DFT results

* PtAl₂ in Fm3̄m, cubic, fluorite-type structure, in uniaxial strain normal to (110), lateral lattice held: RPBE true axial stress σt under 1.2% tensile strain 2.12 GPa, true axial stress σt under 3% tensile strain 5.18 GPa, true axial stress σt under 6% tensile strain 9.86 GPa, true axial stress σt under 9% tensile strain 14.0 GPa, true axial stress σt under 12% tensile strain 17.2 GPa, true axial stress σt under 15% tensile strain 19.6 GPa